DFT results

[AM05] In5GaP4Sb2 [Cm], lead atom occupying an indium lattice site (site 2 of 5), 1 of 15 replaced (remark: doubtful: it includes the strain energy of another functional's geometry): substitution energy = 1.3 eV
[rev-vdW-DF2] CaTcF6 [Fm-3m], neutral technetium vacancy, 32-atom supercell, elemental reference states (remark: doubtful: it includes the strain energy of another functional's geometry): defect formation energy = 11.4 eV